Relaxed structures from a DFT study of Ga on Si's site near the interface of SiO2 on the polar faces of Al0.25Ga0.75N

They can include metastable forms and reference structures, such as a clean host or a free molecule. Learned potentials proposed many of the starting structures, and made any amorphous part.

A periodic cell (Al20Ga60H6N75O73Si32, net moment 1 μB), relaxed in HSE06:
266
Lattice="11.4786 0 0 -0.4415 11.4701 0 0.8757 -0.6175 24.9292" pbc="T T T"
N 8.499 7.171 0.476
N 2.307 8.824 0.457
N 4.626 11.054 0.599
N 9.409 4.148 0.696
N 3.298 5.704 0.733
N 0.167 6.433 0.72
N 5.424 7.919 0.699
N 6.244 4.882 0.754
N 1.891 0.407 0.878
N 10.376 1.126 0.943
N 7.231 1.892 0.88
N 1.04 3.382 0.863
N 10.764 9.553 0.851
N 7.786 10.302 0.851
N 4.14 2.682 0.965
Ga 8.034 5.401 1.247
Ga 10.298 7.702 1.232
Ga 4.098 9.289 1.221
Ga 3.752 0.836 1.325
Ga 11.16 4.688 1.349
Ga 1.926 7.022 1.276
Ga 7.224 8.495 1.307
Al 1.061 10.055 1.283
Ga 6.798 0.07 1.353
Ga 9.017 2.385 1.415
Ga 2.793 3.96 1.435
Al 5.023 6.16 1.383
Al 9.491 10.843 1.433
Al 0.598 1.643 1.465
Ga 5.915 3.159 1.506
N 8.042 5.44 3.242
N 10.28 7.708 3.214
N 4.113 9.215 3.225
N 1.109 9.971 3.204
N 6.782 0.075 3.305
N 3.734 0.843 3.296
N 0.634 1.632 3.329
N 11.176 4.68 3.294
N 5.012 6.206 3.284
N 1.978 7.002 3.263
N 7.167 8.47 3.258
N 9.451 10.781 3.31
N 8.981 2.395 3.358
N 5.917 3.194 3.419
N 2.814 3.986 3.369
Ga 1.957 0.315 3.876
Ga 10.33 1.11 3.926
Ga 4.129 2.644 3.948
Ga 1.035 3.425 3.949
Ga 9.397 4.2 3.926
Al 6.328 4.965 3.919
Al 3.267 5.739 3.912
Ga 0.17 6.471 3.877
Ga 8.521 7.21 3.895
Al 5.431 7.976 3.864
Al 2.39 8.747 3.885
Ga 10.788 9.488 3.86
Ga 7.668 10.26 3.912
Ga 4.582 11.007 3.918
Ga 7.217 1.86 3.968
N 1.945 0.325 5.823
N 6.335 4.961 5.816
N 3.239 5.744 5.816
N 5.425 8.014 5.777
N 2.411 8.724 5.814
N 10.781 9.495 5.811
N 10.326 1.097 5.863
N 7.2 1.825 5.904
N 4.121 2.636 5.888
N 1 3.431 5.88
N 9.449 4.202 5.874
N 0.192 6.439 5.854
N 8.533 7.233 5.85
N 7.632 10.294 5.872
N 4.607 10.994 5.884
Al 1.932 6.968 6.424
Al 4.151 9.24 6.444
Ga 1.062 10.017 6.449
Ga 9.44 10.765 6.444
Al 6.775 0.072 6.478
Ga 3.706 0.826 6.471
Ga 0.623 1.608 6.466
Ga 8.991 2.384 6.452
Ga 5.906 3.174 6.481
Ga 2.786 3.945 6.45
Al 11.19 4.683 6.454
Ga 8.088 5.451 6.515
Ga 5.02 6.235 6.494
Ga 10.312 7.728 6.464
Ga 7.184 8.493 6.493
N 11.19 4.65 8.341
N 1.932 6.944 8.333
N 6.773 0.09 8.375
N 3.681 0.866 8.427
N 0.657 1.561 8.41
N 8.989 2.369 8.372
N 5.875 3.212 8.436
N 2.817 3.902 8.386
N 10.287 7.75 8.418
N 4.188 9.215 8.358
N 1.072 10.075 8.415
N 9.45 10.747 8.383
N 8.045 5.428 8.469
N 5.071 6.232 8.488
N 7.146 8.464 8.46
Al 4.125 2.659 8.925
Ga 2.39 8.747 8.906
Al 1.962 0.35 9.032
Ga 10.318 1.083 8.964
Ga 7.219 1.893 9.012
Ga 1.039 3.372 9.031
Ga 9.423 4.148 9.018
Ga 3.288 5.666 9.016
Ga 0.122 6.438 8.952
Ga 7.669 10.265 8.996
Ga 4.573 11.024 9.01
Al 6.329 4.936 9.125
Ga 8.52 7.221 9.109
Al 5.433 7.993 9.14
Ga 10.788 9.519 9.077
N 4.095 2.705 10.762
N 2.368 8.671 10.841
N 10.308 1.096 10.867
N 9.438 4.088 10.931
N 0.166 6.452 10.891
N 7.705 10.272 10.915
N 1.997 0.366 10.979
N 7.268 1.898 10.96
N 0.999 3.287 10.978
N 3.216 5.704 10.997
N 4.543 11.006 11.002
N 6.321 4.915 11.085
Al 1.892 6.935 11.149
N 8.54 7.219 11.056
N 5.352 8.067 11.13
N 10.838 9.555 11.081
Ga 6.805 0.098 11.508
Ga 3.802 0.975 11.458
Al 0.558 1.514 11.542
Al 9.034 2.347 11.546
Ga 11.202 4.635 11.539
Ga 9.444 10.813 11.537
Ga 5.831 3.064 11.558
Ga 2.76 3.873 11.628
Al 3.95 9.32 11.636
Ga 1.189 10.033 11.574
Ga 8.161 5.381 11.662
Ga 10.34 7.719 11.741
Ga 7.224 8.529 11.684
Ga 4.981 6.204 11.774
O 5.106 1.998 13.017
O 2.668 9.745 13.085
O 11.73 0.899 13.15
O 9.352 2.121 13.236
H 2.815 3.776 13.151
O 6.96 -0.063 13.276
O 11.324 5.001 13.313
H 10.541 7.794 13.264
O 8.648 5.177 13.4
O 7.52 8.916 13.452
O 4.986 6.063 13.601
O 9.092 11.025 13.723
Si 10.325 1.056 13.942
Si 7.503 10.409 14.035
Si 10.024 5.175 14.222
Si 5.221 2.316 14.615
O 3.319 7.746 14.613
O 6.346 3.519 14.713
Si 3.017 9.32 14.667
Si 4.135 6.377 14.928
O 4.374 10.15 14.868
O 3.744 2.74 15.108
O 2.98 5.257 15.174
O 10.1 6.492 15.189
O 10.063 3.934 15.317
O 10.671 1.432 15.47
O 1.151 3.267 15.513
O 5.678 1.089 15.551
O 6.914 10.493 15.552
Si 2.674 3.772 15.741
O 7.685 5.775 15.791
O 1.913 9.559 15.818
Si 5.378 10.974 15.835
Si 7.12 4.256 15.929
Si 11.134 2.9 16.035
O 5.022 6.555 16.304
Si 8.946 6.728 16.284
O 8.315 3.241 16.507
O 8.713 8.324 16.501
O 10.967 9.697 16.641
O 6.047 4.307 17.137
Si 1 9.399 17.166
O 2.926 3.789 17.314
O 4.857 10.608 17.309
Si 9.531 9.437 17.368
O 10.917 3.019 17.607
Si 5.585 5.79 17.651
O 9.372 6.172 17.736
O 8.644 10.751 17.664
O 1.091 7.927 17.892
O 1.473 10.524 18.249
Ga 9.244 3.063 18.296
O 6.848 6.42 18.469
Si 3.105 4.579 18.69
O 4.369 5.593 18.674
O 9.971 8.936 18.848
O 1.81 5.512 18.932
Si 4.92 10.96 18.889
Si 8.458 -0.014 19.02
O 8.749 1.53 19.012
Si 8.336 5.891 18.968
O 4.553 0.882 19.12
O 6.9 -0.295 19.195
Si 1.353 7.028 19.249
O 8.42 4.328 19.266
O 3.406 3.401 19.737
O 4.357 9.69 19.743
Si 1.695 -0.375 19.765
O 2.164 1.151 19.98
O 2.559 7.755 20.034
Si 3.635 1.842 20.061
O 11.182 10.957 20.147
O 11.531 6.818 20.211
Si 10.008 9.857 20.193
O 8.831 6.731 20.258
O 8.657 10.696 20.312
Si 3.217 9.064 20.71
O 2.081 10.206 20.828
Si 10.183 7.164 21.032
O 10.21 8.754 21.337
O 4.38 1.919 21.488
O 5.785 -0.254 22.101
O 3.629 8.633 22.228
O 10.071 6.451 22.517
Si 5.256 1.168 22.594
O 5.362 4.192 23.243
O 6.138 8.633 23.189
O 11.477 4.292 23.298
O 1.558 7.308 23.271
O 6.447 1.937 23.384
O 10.217 1.921 23.393
O 8.789 4.107 23.407
O 2.765 4.694 23.359
O 7.396 6.254 23.403
O 1.554 0.865 23.525
O 8.742 8.327 23.548
Ga 6.025 10.374 23.53
O 8.209 -0.57 23.595
O 4.678 6.605 23.56
Si 2.712 8.367 23.557
O 4.128 0.674 23.731
Ga 7.027 3.712 23.727
Ga 1.207 5.565 23.693
Si 8.956 6.739 23.657
O 2.041 9.858 23.693
O 10.343 10.344 23.66
Si 10.217 3.462 23.808
Ga 11.286 0.589 23.89
Si 4.213 5.069 23.861
Si 6.15 7.228 23.852
Si 2.733 -0.057 24.048
Si 8.869 9.844 24.012
H 8.069 1.246 24.786
H 1.944 2.745 24.769
H 11.585 9.033 24.761
H 5.108 2.099 24.881

A periodic cell (Al20Ga60H6N75O73Si32, charge -1), relaxed in HSE06:
266
Lattice="11.4786 0 0 -0.4415 11.4701 0 0.8757 -0.6175 24.9292" pbc="T T T"
N 8.495 7.178 0.485
N 2.303 8.835 0.457
N 4.624 11.062 0.601
N 9.405 4.156 0.702
N 3.294 5.715 0.735
N 0.162 6.443 0.719
N 5.422 7.928 0.702
N 6.239 4.891 0.754
N 1.888 0.416 0.88
N 10.374 1.133 0.943
N 7.228 1.902 0.881
N 1.037 3.393 0.863
N 10.761 9.561 0.853
N 7.785 10.309 0.854
N 4.137 2.693 0.963
Ga 8.028 5.409 1.249
Ga 10.294 7.711 1.235
Ga 4.095 9.299 1.222
Ga 3.75 0.847 1.323
Ga 11.157 4.698 1.348
Ga 1.921 7.033 1.274
Ga 7.222 8.503 1.31
Al 1.058 10.065 1.283
Ga 6.797 0.079 1.352
Ga 9.015 2.392 1.415
Ga 2.791 3.971 1.435
Al 5.02 6.17 1.384
Al 9.489 10.852 1.435
Al 0.595 1.653 1.465
Ga 5.913 3.17 1.507
N 8.04 5.454 3.243
N 10.279 7.723 3.216
N 4.112 9.229 3.225
N 1.109 9.986 3.203
N 6.781 0.089 3.304
N 3.734 0.858 3.294
N 0.634 1.647 3.327
N 11.176 4.694 3.293
N 5.011 6.221 3.284
N 1.977 7.017 3.261
N 7.165 8.484 3.26
N 9.45 10.796 3.311
N 8.98 2.408 3.358
N 5.916 3.208 3.418
N 2.814 4.001 3.368
Ga 1.957 0.33 3.879
Ga 10.331 1.125 3.929
Ga 9.397 4.214 3.927
Al 6.327 4.98 3.922
Al 3.267 5.754 3.913
Ga 0.17 6.486 3.878
Ga 8.52 7.225 3.897
Al 5.429 7.991 3.868
Al 2.39 8.763 3.886
Ga 10.79 9.503 3.861
Ga 7.667 10.275 3.915
Ga 4.582 11.022 3.921
Ga 7.217 1.874 3.97
Ga 4.129 2.659 3.951
Ga 1.036 3.44 3.95
N 1.948 0.345 5.823
N 6.335 4.98 5.816
N 3.241 5.763 5.813
N 8.534 7.253 5.848
N 5.424 8.032 5.779
N 2.413 8.746 5.81
N 10.786 9.517 5.809
N 10.33 1.116 5.863
N 7.201 1.843 5.903
N 4.123 2.656 5.887
N 1.003 3.449 5.879
N 9.451 4.221 5.872
N 0.195 6.459 5.85
N 7.634 10.313 5.871
N 4.608 11.013 5.884
Al 1.937 6.99 6.422
Ga 9.443 10.784 6.447
Al 6.776 0.091 6.484
Ga 3.709 0.846 6.479
Ga 0.628 1.627 6.473
Ga 8.992 2.402 6.455
Ga 5.907 3.193 6.487
Ga 2.789 3.965 6.457
Al 11.193 4.703 6.454
Ga 8.09 5.47 6.517
Ga 5.021 6.254 6.502
Ga 10.314 7.751 6.463
Ga 7.185 8.513 6.497
Al 4.152 9.26 6.451
Ga 1.066 10.038 6.459
N 11.196 4.676 8.335
N 1.942 6.972 8.32
N 6.774 0.112 8.377
N 3.687 0.892 8.427
N 0.666 1.584 8.413
N 8.992 2.391 8.37
N 5.88 3.235 8.436
N 2.821 3.928 8.387
N 10.291 7.78 8.407
N 4.19 9.239 8.362
N 1.081 10.102 8.422
N 9.455 10.771 8.378
N 8.049 5.451 8.465
N 5.074 6.253 8.491
N 7.148 8.488 8.458
Al 4.13 2.684 8.936
Ga 0.132 6.472 8.942
Ga 2.394 8.768 8.922
Ga 10.323 1.105 8.968
Ga 7.222 1.915 9.019
Ga 1.043 3.398 9.038
Ga 9.43 4.171 9.018
Ga 3.287 5.694 9.028
Ga 7.676 10.289 9.002
Ga 4.574 11.049 9.027
Al 1.975 0.378 9.053
Al 6.335 4.958 9.135
Ga 8.529 7.246 9.106
Al 5.436 8.017 9.148
Ga 10.792 9.547 9.088
N 4.104 2.737 10.765
N 10.316 1.121 10.861
N 9.449 4.11 10.924
N 0.17 6.498 10.861
N 2.373 8.697 10.857
N 7.717 10.299 10.913
N 2.018 0.401 10.997
N 7.27 1.92 10.964
N 1.002 3.318 10.98
N 3.215 5.734 11.003
N 8.551 7.248 11.041
N 4.547 11.031 11.006
N 6.332 4.938 11.09
N 5.357 8.09 11.13
N 10.846 9.59 11.082
Al 1.888 6.962 11.186
Ga 6.812 0.116 11.513
Ga 3.832 1.018 11.521
Al 0.562 1.541 11.549
Al 9.042 2.371 11.543
Ga 11.208 4.682 11.537
Ga 5.836 3.088 11.572
Ga 2.764 3.9 11.637
Ga 1.196 10.068 11.588
Ga 9.452 10.844 11.567
Ga 8.18 5.412 11.673
Ga 10.346 7.744 11.748
Ga 7.235 8.549 11.676
Al 3.957 9.347 11.655
Ga 4.988 6.227 11.786
O 5.075 1.958 13.001
O 11.718 0.907 13.141
O 2.691 9.761 13.108
O 9.339 2.119 13.221
H 2.835 3.793 13.156
O 6.946 -0.085 13.277
O 11.395 5.191 13.255
H 10.544 7.863 13.268
O 8.728 5.259 13.373
O 7.544 8.915 13.439
O 4.995 6.075 13.601
O 9.092 11.036 13.697
Si 10.319 1.079 13.953
Si 7.512 10.404 14.031
Si 10.103 5.221 14.216
Si 5.216 2.261 14.623
O 3.244 7.682 14.578
O 6.351 3.423 14.736
Si 3.006 9.266 14.686
Si 4.14 6.36 14.938
O 4.406 10.004 14.93
O 3.736 2.683 15.102
O 10.201 3.951 15.183
O 3.028 5.205 15.196
O 10.102 6.509 15.227
O 5.608 0.988 15.521
O 10.669 1.431 15.471
O 1.187 3.205 15.543
O 6.939 10.468 15.548
Si 2.693 3.722 15.764
O 1.89 9.527 15.824
O 7.738 5.576 15.873
Si 5.392 10.902 15.854
Si 11.119 2.93 16.021
Si 7.13 4.036 16.064
O 5.023 6.619 16.3
Si 8.937 6.605 16.336
O 8.658 8.21 16.574
O 10.916 9.618 16.644
O 8.109 2.959 16.664
O 5.898 4.297 17.101
Si 0.958 9.36 17.166
O 2.948 3.755 17.337
O 4.916 10.566 17.348
Si 9.489 9.339 17.4
O 10.854 3.05 17.58
Si 5.577 5.787 17.624
O 8.597 10.646 17.72
O 9.408 6.098 17.795
O 1.088 7.897 17.902
Ga 9.12 2.957 18.202
O 1.416 10.502 18.243
O 6.86 6.36 18.464
Si 3.127 4.578 18.69
O 4.352 5.635 18.664
O 1.818 5.49 18.947
O 9.999 8.872 18.875
Si 4.947 10.965 18.915
Si 8.335 5.792 18.989
Si 8.49 -0.053 19.079
O 4.523 0.858 19.117
O 8.965 1.435 19.136
O 6.904 -0.202 19.252
O 8.388 4.24 19.295
Si 1.355 7.001 19.256
Si 1.666 -0.383 19.757
O 3.424 3.403 19.752
O 4.388 9.686 19.769
O 2.135 1.148 19.962
Si 3.613 1.833 20.048
O 2.552 7.756 20.042
O 11.546 6.773 20.236
Si 10.009 9.793 20.217
O 11.167 10.915 20.187
O 8.83 6.652 20.286
O 8.625 10.569 20.357
Si 3.219 9.066 20.702
O 2.093 10.218 20.811
Si 10.184 7.108 21.033
O 10.227 8.693 21.363
O 4.349 1.895 21.488
O 5.779 -0.255 22.108
O 3.621 8.642 22.232
O 10.08 6.426 22.545
Si 5.244 1.168 22.588
O 5.353 4.195 23.248
O 6.139 8.639 23.194
O 11.487 4.273 23.312
O 1.548 7.318 23.28
O 6.435 1.942 23.378
O 10.2 1.917 23.411
O 8.784 4.107 23.419
O 2.759 4.708 23.364
O 7.395 6.255 23.412
O 1.55 0.877 23.531
Ga 6.024 10.38 23.531
O 8.208 -0.565 23.605
O 4.679 6.612 23.562
O 8.739 8.327 23.557
Si 2.702 8.379 23.554
O 4.126 0.675 23.74
Ga 7.021 3.714 23.719
Ga 1.194 5.573 23.688
Si 8.956 6.738 23.663
O 2.027 9.868 23.697
O 10.342 10.345 23.663
Si 10.212 3.462 23.813
Ga 11.282 0.59 23.885
Si 4.208 5.079 23.862
Si 6.151 7.234 23.855
Si 2.728 -0.049 24.049
Si 8.867 9.846 24.012
H 8.069 1.256 24.786
H 1.939 2.757 24.769
H 11.581 9.041 24.763
H 5.107 2.109 24.879

A periodic cell (Al20Ga60H6N75O73Si32, charge -1), relaxed in HSE06:
266
Lattice="11.4786 0 0 -0.4415 11.4701 0 0.8757 -0.6175 24.9292" pbc="T T T"
N 8.496 7.168 0.487
N 2.305 8.828 0.454
N 4.622 11.056 0.593
N 9.407 4.149 0.69
N 6.243 4.883 0.75
N 3.299 5.705 0.723
N 0.167 6.435 0.712
N 5.423 7.923 0.695
N 10.758 9.555 0.845
N 7.785 10.31 0.848
N 1.887 0.412 0.87
N 10.374 1.125 0.934
N 7.228 1.896 0.873
N 1.037 3.384 0.854
N 4.138 2.684 0.954
Ga 10.299 7.703 1.237
Ga 4.096 9.293 1.226
Ga 3.748 0.84 1.326
Ga 11.16 4.689 1.349
Ga 8.032 5.398 1.259
Ga 1.927 7.022 1.277
Ga 7.223 8.501 1.312
Al 1.057 10.059 1.279
Ga 6.795 0.076 1.355
Ga 9.015 2.385 1.415
Ga 2.792 3.961 1.431
Al 5.023 6.162 1.383
Al 9.489 10.845 1.44
Al 0.595 1.646 1.465
Ga 5.912 3.16 1.507
N 8.042 5.44 3.241
N 10.281 7.709 3.208
N 4.114 9.218 3.218
N 1.109 9.974 3.194
N 6.78 0.081 3.3
N 3.733 0.847 3.287
N 0.633 1.637 3.323
N 11.178 4.68 3.288
N 5.013 6.207 3.279
N 1.98 7 3.255
N 7.166 8.474 3.254
N 9.45 10.786 3.307
N 8.979 2.398 3.351
N 5.916 3.198 3.412
N 2.815 3.988 3.358
Ga 1.957 0.319 3.88
Ga 10.33 1.115 3.931
Ga 9.4 4.201 3.932
Al 6.327 4.965 3.929
Al 3.27 5.735 3.918
Ga 0.171 6.471 3.881
Ga 8.521 7.213 3.897
Al 5.43 7.978 3.866
Al 2.39 8.748 3.88
Ga 10.789 9.491 3.859
Ga 7.665 10.266 3.916
Ga 4.58 11.013 3.923
Ga 7.215 1.866 3.975
Ga 4.129 2.648 3.954
Ga 1.041 3.429 3.956
N 1.948 0.329 5.816
N 6.337 4.96 5.817
N 3.244 5.735 5.815
N 0.195 6.439 5.846
N 8.534 7.236 5.841
N 5.426 8.014 5.768
N 2.413 8.722 5.795
N 10.782 9.499 5.798
N 10.325 1.105 5.858
N 7.198 1.833 5.902
N 4.125 2.64 5.88
N 1.013 3.436 5.881
N 9.455 4.206 5.87
N 7.631 10.3 5.863
N 4.605 10.999 5.876
Al 1.94 6.965 6.421
Al 4.151 9.242 6.44
Ga 1.065 10.016 6.443
Ga 9.441 10.77 6.442
Al 6.773 0.079 6.483
Ga 3.708 0.838 6.489
Ga 0.625 1.613 6.47
Ga 8.988 2.39 6.463
Ga 5.899 3.177 6.509
Ga 2.801 3.937 6.487
Al 11.197 4.683 6.463
Ga 8.092 5.454 6.52
Ga 5.023 6.236 6.506
Ga 10.315 7.731 6.462
Ga 7.184 8.497 6.493
N 11.202 4.649 8.342
N 1.944 6.935 8.313
N 4.186 9.212 8.336
N 6.77 0.099 8.366
N 3.681 0.879 8.427
N 0.656 1.566 8.399
N 8.986 2.382 8.373
N 2.842 3.885 8.423
N 10.293 7.753 8.402
N 7.149 8.47 8.447
N 1.075 10.067 8.39
N 9.451 10.754 8.368
N 5.873 3.22 8.454
N 8.055 5.436 8.46
N 5.077 6.235 8.485
Ga 0.137 6.446 8.947
Ga 2.394 8.739 8.902
Al 1.96 0.344 9.025
Ga 10.317 1.091 8.96
Ga 7.213 1.902 9.035
Al 4.148 2.644 9.034
Ga 9.43 4.16 9.031
Ga 3.296 5.665 9.038
Ga 7.667 10.276 8.99
Ga 4.563 11.025 9.016
Ga 1.052 3.369 9.053
Al 6.343 4.946 9.146
Ga 8.527 7.23 9.106
Al 5.434 8.002 9.137
Ga 10.79 9.525 9.069
N 2.369 8.66 10.827
N 1.951 0.336 10.921
N 10.301 1.11 10.853
N 4.154 2.655 10.884
N 9.448 4.11 10.942
N 0.178 6.465 10.867
N 7.706 10.287 10.899
N 7.268 1.904 10.964
N 1.019 3.283 10.994
N 3.229 5.699 11.01
N 8.556 7.246 11.041
N 4.532 10.984 10.954
N 6.359 4.961 11.076
N 5.362 8.075 11.108
N 10.829 9.562 11.058
Al 1.901 6.928 11.184
Ga 6.775 0.098 11.47
Al 0.562 1.499 11.528
Al 9.028 2.361 11.532
Ga 11.222 4.647 11.545
Ga 9.441 10.828 11.527
Ga 3.721 0.895 11.586
Al 3.953 9.322 11.628
Ga 1.183 10.026 11.552
Ga 5.891 3.128 11.685
Ga 2.798 3.846 11.676
Ga 8.188 5.419 11.695
Ga 10.349 7.731 11.727
Ga 7.228 8.544 11.67
Ga 5.004 6.22 11.767
O 11.708 0.877 13.125
O 2.674 9.685 13.075
O 6.888 -0.089 13.243
O 9.372 2.187 13.215
H 2.804 3.85 13.201
H 10.584 7.857 13.24
O 11.399 5.138 13.274
O 3.864 0.954 13.373
O 8.736 5.363 13.424
O 7.539 8.937 13.432
O 5.751 2.844 13.469
O 5.005 6.203 13.594
O 9.053 11.078 13.691
Si 10.311 1.096 13.912
Si 7.479 10.435 14.006
Si 10.123 5.285 14.233
Si 4.778 1.88 14.321
O 3.136 7.694 14.621
Si 2.992 9.293 14.664
Si 4.124 6.439 14.91
O 4.433 9.927 14.944
O 3.782 2.739 15.249
O 3.071 5.255 15.213
O 10.235 6.635 15.195
O 10.21 4.085 15.313
O 5.554 0.982 15.441
O 10.675 1.5 15.426
O 1.219 3.281 15.472
O 6.937 10.513 15.537
Si 2.723 3.782 15.77
O 1.913 9.622 15.84
Si 5.373 10.923 15.814
Si 11.189 2.976 15.945
O 7.976 5.728 16.083
O 5.012 6.763 16.273
Si 9.13 6.887 16.316
O 8.768 8.48 16.447
O 8.099 2.875 16.565
O 10.98 9.86 16.716
Si 7.564 4.333 16.843
O 5.984 4.485 17.066
Si 1.014 9.485 17.191
O 4.938 10.618 17.341
O 2.859 3.858 17.364
Si 9.525 9.58 17.385
O 10.978 2.976 17.543
Si 5.541 5.969 17.586
O 8.634 10.89 17.75
O 9.552 6.568 17.855
O 1.063 8.002 17.914
Ga 9.27 2.715 17.987
O 1.5 10.576 18.309
O 8.258 4.478 18.444
O 6.835 6.611 18.425
O 4.357 5.719 18.644
Si 3.119 4.661 18.703
Si 8.349 6.089 18.826
Si 5.369 -0.447 18.895
O 9.905 9.011 18.86
O 1.83 5.592 18.997
O 4.501 0.915 19.103
Si 8.456 0.057 19.151
O 6.884 -0.135 19.278
O 8.856 1.593 19.273
Si 1.343 7.104 19.265
Si 1.702 -0.313 19.814
O 3.459 3.48 19.752
O 4.39 9.742 19.764
O 2.126 1.237 19.996
Si 3.619 1.902 20.053
O 2.516 7.873 20.059
O 11.518 6.853 20.224
Si 9.984 9.861 20.238
O 11.201 10.918 20.233
O 8.838 6.472 20.309
O 8.638 10.704 20.407
Si 3.236 9.148 20.735
O 2.15 10.335 20.884
Si 10.161 7.104 21.045
O 10.091 8.692 21.328
O 4.38 1.932 21.478
O 5.782 -0.25 22.104
O 3.641 8.67 22.244
O 10.072 6.436 22.547
Si 5.245 1.173 22.586
O 5.369 4.21 23.229
O 6.151 8.634 23.179
O 11.479 4.288 23.293
O 2.769 4.695 23.349
O 1.573 7.304 23.256
O 6.436 1.944 23.376
O 10.216 1.921 23.387
O 8.786 4.098 23.393
O 7.396 6.254 23.405
O 1.545 0.864 23.513
Ga 6.016 10.375 23.534
O 8.202 -0.572 23.591
O 4.676 6.616 23.553
O 8.741 8.323 23.567
Si 2.714 8.373 23.561
O 10.332 10.344 23.629
O 4.115 0.677 23.718
Ga 7.024 3.713 23.735
Ga 1.21 5.564 23.691
Si 8.952 6.736 23.68
O 2.021 9.855 23.7
Si 10.216 3.461 23.806
Ga 11.28 0.585 23.886
Si 4.216 5.076 23.855
Si 6.15 7.233 23.852
Si 2.724 -0.057 24.041
Si 8.864 9.846 24.011
H 8.067 1.248 24.779
H 1.94 2.745 24.76
H 11.578 9.036 24.755
H 5.109 2.097 24.871
